ωB97M-V/C-PCM//B3LYP-D4 run on Si-O acid hydrolysis of Si(NH₂)(OH)₂-OSiH₃ (SiON cluster model) by H₃O⁺(aq), 3 added explicit waters, c(etchant) = 1 mol/L, along the associative path (remark: this method missed its lab check) finished: ΔG(TS3, H transfer) vs. separated reactants at 25 °C = 7.8 kJ mol⁻¹